Calculated properties

AgCuGa in Cc, No. 9; HSE (remark: doubtful: it includes the strain energy of another functional's geometry); E_f 0.0 eV/atom
NbTiMo4 in Cmm2; GGA-PBEsol; average volume per atom 16 Å³ per atom
Ga2AlBAs4 in P-42m, No. 111; GGA-PBEsol; E_f -0.2 eV/atom
Cs2SCl4IBr in I4mm; r²SCAN (remark: without LO-TO splitting); top zone-centre optical mode 317 1/cm
RuRhGa2 in P4/mmm, No. 123; PET-OMAD-S (machine-learned potential); average volume per atom 13 Å³ per atom
VPd2Ni in P4/mmm, No. 123; HSE; average volume per atom 13 Å³ per atom
Ca2MgCd3Sb4 in Cm, No. 8; PET-OMAD-S (machine-learned potential); GH 21.74 GPa; aggregate Young's modulus Y (VRH) 55.82 GPa; maximum phonon frequency at Γ (simulation cell) 234.2 1/cm; E_mix (ref. CaMg2Sb2 and CaCd2Sb2, both P-3m1) -4.505 meV per atom; VRH Poisson's ratio 0.284; polycrystalline longitudinal sound velocity 3.599 km/s
CdAlPSe in R3m, No. 160; M05; theoretical band gap 3.3 eV
Mg3CdSe4 in P-43m, No. 215; PET-OMAD-S (machine-learned potential); average volume per atom 27 Å³ per atom
Ge3Si11 in R3m, No. 160, +2.4% uniaxial strain along [1-100], other dimensions held; PET-OMat-S (machine-learned potential); E_strained − E_unstrained 6.067 meV per atom; applied uniaxial stress (σ > 0 for tension) 3.791 GPa
ReRhCoSi in F-43m, No. 216, on the lattice of MnRhCoSi; r²SCAN+rVV10; density of states within about 0.2 eV of the Fermi energy 0.829 states/eV per atom; mean Fermi speed 2.836 10⁵ m/s; electron spin polarization in an energy window around EF -31.99 %; maximum spin magnetic moment on a single atom 1.793 μB
Cd3HgZn3S7 in R3m, No. 160; GGA-PBEsol; E_f -0.6 eV/atom